Computed values

non-crystalline InGaZnO4 formed by cooling at 3 kelvin per picosecond, Zn atom (bonded to 4 O and 1 H; to 4 O without the defect; 2.12 Å from the defect) at interstitial H (charge -1; as H on metal; nearest metals Zn at 1.8 Å, In at 2.0 Å, Zn at 2.1 Å, Ga at 3.1 Å and Ga at 3.4 Å) by r²SCAN (remark: not checked against measurements; a learned potential made the glass; usually not the lowest form at this charge; includes a lasting rearrangement of the glass; without the cell's charged background, about 0.2 eV higher per unit of positive charge; with the core hole its sign may differ) => initial-state Zn 1s core-level binding energy shift relative to the Zn average in the defect-free film 0.19 eV, Zn 1s binding energy shift in the initial-state approximation, relative to the same atom without the defect -0.12 eV
Ga (single atom) / free-standing pristine 1L 1T-PtSe2 by HSE06+rVV10 on r²SCAN+rVV10 geometries (remark: not checked against measurements) => activation energy for penetration of the sheet from its lowest-energy site 2.40 eV
O vacancy near the SiO2/4H-SiC interface on the polar basal-plane faces, depth 4.0 Å from interface 1 into amorphous SiO2, 4H-SiC Si face (0001), site bonded to 2 Si by HSE06 (remark: one site in one model; one charge is only metastable; a nearby site is lower; a lower state of another sort isn't counted; this method missed its lab check) => Fermi level above the amorphous SiO2 VBM at which charge states +2 and 0 have equal formation energy 2.12 eV, (+2/0) charge transition level below the CBM of amorphous SiO2 5.35 eV
the gas-phase dissociative electron attachment e⁻ + GeCl(OMe) → Ge(OMe)⁻ + Cl by PBE0-D3(BJ)//ωB97X-D3(BJ) (remark: not checked against measurements) => thermodynamic threshold energy at 0 K 3.54 eV
a-MoO3 surface (4.1 OH nm⁻²) representing the native oxide of molybdenum, reaction O-H* + Hf(MeCp)2Me(OMe) → O-Hf(MeCp)2(OMe)* + CH4 (Hf(MeCp)2Me(OMe) = methoxo(methyl)bis(methylcyclopentadienyl)hafnium), surface cell area 1.46 nm² by r²SCAN+rVV10 (remark: not checked against measurements; one patch of a glass that a learned potential made) => ΔEr for non-interacting reactants going to non-interacting products -2.56 eV, energy of the separated products relative to the separated reactants, with surface annealing -2.68 eV
SiH4 on Cl/Rh(111) at an Cl precoverage of 4.0 atoms/nm², supercell area of 1.01 nm² by rev-vdW-DF2 (remark: an adsorbed state may be short-lived; it may split as it lands) => shortest interfacial H–Rh bond, adsorbate H to surface Rh 1.82 Å, maximum Si–H bond distance in the adsorbate 1.53 Å
Nb(110) with its terrace covered by 0.8 F per nm², etch step *NbO + *F → NbOF(g) (the Nb is an adatom, and takes F from the terrace), 1.23 nm² supercell by transition-state theory on rev-vdW-DF2//r²SCAN+rVV10 (remark: not checked against measurements; its electronic state is in doubt; the products lie above the transition state) => base-10 logarithm of the rate constant over the barrier, in s⁻¹, at 25 °C 0.5, base-10 logarithm of the rate constant over the barrier, in s⁻¹, at 250 °C 5.9, base-10 logarithm of the rate constant over the barrier, in s⁻¹, at 600 °C 8.7
F at the (11-21)[1-100] symmetric tilt grain boundary of hcp Ru, substituted for the most compressed Ru atom, one solute atom per 0.84 nm² of grain boundary by r²SCAN (remark: this method missed its lab check) => ΔE_seg (bulk Ru substitutional reference, negative = exothermic segregation) -0.35 eV
hydrogen-terminated Si(001)-2×1 surface, in-plane strain +3.0% (positive = tensile), reaction SiH4(g) + H* → SiH3* + H2(g) (exchange with a surface group; the molecule's Si atom gives one of its own H atoms to the leaving group, and takes the surface's) at a surface Si atom, 2.51 nm² supercell by r²SCAN+rVV10 => r(Si-Si), bond formed, in the product geometry 2.34 Å, interatomic distance of the newly created Si-H bond in the reaction product 1.49 Å
gaseous W(NH2), name: amidotungsten by B2GP-PLYP-D3(BJ)//ωB97X-D3(BJ) (remark: not checked against measurements; a ground state's spin is unsure) => first vertical ionization energy 6.83 eV, first adiabatic ionization energy 6.83 eV, EA (vertical) 0.35 eV, adiabatic electron affinity Eea 0.46 eV
hydrogenated amorphous silicon carbonitride (a-SiCN:H, 39 at.% H, Si36N22C28H54 cell), one Ne atom, saddle point at a single cell's diffusion bottleneck, whose center is 2 Å from the closest atom of the guest-free glass, closest contact d(Ne–H) = 2.13 Å by r²SCAN+rVV10 (remark: the glass is a bond-switching model) => Bader topological charge of Ne -0.03 e, maximum displacement magnitude among the glass matrix atoms 0.28 Å, strain energy E_strain of the host glass 0.03 eV
hydroxylated α-cristobalite SiO2(101) (single silanols, 4.9 OH/nm²), band of the umbrella of CH3 bonded to O (2 modes per cell) at the reacting site after the step O-H* + SiPh(OMe)3 → O-SiPh(OMe)2* + MeOH, 1.6 nm² surface cell by PBEsol (remark: such values missed their lab check in r2SCAN+rVV10; the product may have lower forms) => intensity-weighted mean harmonic frequency 1410 cm^-1
β-Si3N4, Ge substituting for Si complexed with a N vacancy, 3-fold Si-coordinated N site, mean distance 1.74 Å, total magnetic moment 1 μB for q = -2 and 0 μB for q = -3, metastable configuration for q = -3 by HISS (remark: such values missed their lab check) => E_rel (q = -2, from the q = -3 geometry) 1.14 eV, mean number of phonons emitted (Huang–Rhys factor) on relaxing in charge state -2 from the charge -3 geometry 25, effective mode energy in charge state -2, one-dimensional -2/-3 configuration coordinate 40 meV, E_rel (q = -3, from the q = -2 geometry) 1.05 eV, mean number of phonons emitted (Huang–Rhys factor) on relaxing in charge state -3 from the charge -2 geometry 26, effective mode energy in charge state -3, one-dimensional -2/-3 configuration coordinate 35 meV
amorphous Ga-Zn-O with Ga:Zn = 5:1, Zn atom (neighbours O at 1.90, 1.96, 1.98 and 2.06 Å; nearest metal Zn at 3.00 Å; 2.45 Å from the defect) at an O vacancy holding two H (charge +1; as unbonded H and H on metal; the missing O was bonded to 3 Ga; nearest metals Ga at 1.7 Å, Ga at 2.1 Å, Ga at 2.5 Å, Ga at 3.0 Å and Ga at 3.4 Å) by LAK on r²SCAN geometries (remark: a learned potential made the glass; this form is never the stable one in HSE06) => s-projected atomic spin population (PAW sphere) -0.004 electrons, p-projected spin density integrated over the atomic PAW sphere -0.003 electrons, d spin density integrated over the atom's PAW sphere 0.005 electrons
amorphous HfO2 surface with an OH density of 6.7 nm⁻², reaction O-H* + O-Hf(C5H5)(NMe2)2* → (O)2Hf(C5H5)(NMe2)* + HNMe2 (later ligand exchange; following O-H* + HfCp(NMe2)3 → O-Hf(C5H5)(NMe2)2* + HNMe2; the grafted Hf is bonded to one O and one OH of the surface), 1.19 nm² supercell by ωB97M-V//r²SCAN+rVV10 (remark: not checked against measurements; one patch of a glass that a learned potential made) => energy change of reaction, final state = separated products -0.49 eV, ΔEr to the adsorbed product state, prior to desorption -0.22 eV
gas-phase reaction Rh(MeCp)(chd) → Rh(chd) + MeCp, chd: 1,3-cyclohexadiene by a collision-limit estimate on PBE0-D3(BJ) with Lindemann falloff (remark: not checked against measurements; a structure keeps a stray imaginary mode) => log10 of an upper bound on the rate constant in s⁻¹ at 300 °C, in 100 Pa of N2 -18.0
ethylenediamine-assisted hydrolysis of the Si–N bond in the silicon nitride cluster model Si(NH2)3-N(SiH3)2 in aqueous solution, microsolvated by 3 extra waters, 1 mol/L etchant, associative route, not the most favorable path found by PBE0-D3(BJ)/SMD//B3LYP-D4 (remark: this method missed its lab check; ωB97M-V's Si-N barriers are far below those from measured etch rates) => Gibbs energy of activation at 25 °C taken as the largest increase from the reactants or any preceding minimum 85.6 kJ mol⁻¹
gas-phase reaction SiCl3(CH2CH2CH3) + Si(NH2)(OSiH3)3 → SiCl2(NH2)(CH2CH2CH3) + SiCl(OSiH3)3, second reactant: a molecular model of an amino group on oxide; surface modeled: silicon oxynitride by PBE0-D3(BJ)//ωB97X-D3(BJ) (remark: not checked against measurements) => 298 K reaction enthalpy -2.1 kJ mol⁻¹
wurtzite AlN with 41.7% Sc on the cation sublattice, the Sc atoms filling neighboring basal planes in turn, stress-free conditions, Al28Sc20N48 computational cell, 48 formula units reversing polarization by the lowest-barrier unconstrained path located by PBEsol (remark: not checked against measurements; its saddle is one of uniform reversal) => ΔEsw (switching barrier) 31.8 meV per formula unit
GaN, Hf substituting for Ga, 1×10²⁰ cm⁻³ of defects in the +1 charge state, neglecting phonon-carrier scattering by HSE06 (partly with r²SCAN force constants) + T-matrix and Boltzmann transport (remark: the same calculation in r2SCAN missed its lab check on dopants that give free carriers; the defect's scattering is probably a little low; from a small supercell, whose images affect the defect strongly) => mean phonon-defect scattering rate at 1 THz (force-constant perturbation only) 0.067 ns⁻¹, mean phonon-defect scattering rate at 1.5 THz (force-constant perturbation only) 0.34 ns⁻¹, mean phonon-defect scattering rate at 2 THz (force-constant perturbation only) 1.1 ns⁻¹, mean phonon-defect scattering rate at 3 THz (force-constant perturbation only) 6.5 ns⁻¹, mean phonon-defect scattering rate at 4 THz (force-constant perturbation only) 28 ns⁻¹, mean phonon-defect scattering rate at 6 THz (force-constant perturbation only) 13 ns⁻¹
amorphous In-Ga-Zn oxide (In:Ga:Zn = 2:1:1), O atom (bonded to 1 In and 2 Ga; 3.75 Å from the defect) at an O vacancy holding two H (charge +2; as one H on metal and a hydroxyl; the missing O was bonded to 3 In; nearest metals In at 1.9 Å, In at 2.1 Å, In at 2.3 Å, In at 3.1 Å and Ga at 3.3 Å) by LAK on r²SCAN geometries (remark: such values missed their lab check; a learned potential made the glass) => ¹⁷O NMR quadrupolar coupling parameter C_Q 5.33 MHz
α-Al2O3 [R-3c], interstitial W, in its lowest form at each charge by DD-r²SCAN (remark: not checked against measurements) => relaxation volume in charge state +2 with the Fermi level at the valence band maximum 20.5 Å^3, ΔV_rel (q = +2, EF = EC) 36.6 Å^3
slab model of the orthorhombic Pca21 Hf0.5Zr0.5O2 (110) surface (free-standing, 8 cation layers), [001] polar axis, layer-by-layer Hf/Zr ordering, biaxial strain ε = -1.5%, adsorbate-free by r²SCAN+rVV10 (remark: not checked against measurements) => eff. coordination no., cation layer 1 from the surface, avg. of both faces 5.4, eff. coordination no., cation layer 2 from the surface, avg. of both faces 6.65, eff. coordination no., cation layer 3 from the surface, avg. of both faces 6.9, eff. coordination no., cation layer 4 from the surface, avg. of both faces 6.8
clean (111) surface of copper, O atom (in O2; bonded to O, and to 2 Cu of the surface) of reacted O3 (split into O2 (on Cu) and O (on Cu)), surface coverage 1.14 nm⁻² by r²SCAN ΔSCF on r²SCAN+rVV10 geometries (remark: not checked against measurements; other products may be lower) => core-level O 1s binding-energy shift (relative to O bonded to 2 O in gaseous O3, after adding the adsorbate-free surface's work function) -12.06 eV, initial-state part of the O 1s shift (relative to O bonded to 2 O in gaseous O3, after adding the adsorbate-free surface's work function) -6.62 eV, final-state (screening) part of the O 1s shift (relative to O bonded to 2 O in gaseous O3, after adding the adsorbate-free surface's work function) -5.44 eV